| formula | space group | system | theory | calculated E_g [eV] |
|---|---|---|---|---|
| K₂NaAsCl₆ | #225 | external pressure of 4 GPa | HSE06@PBE | 4.01 |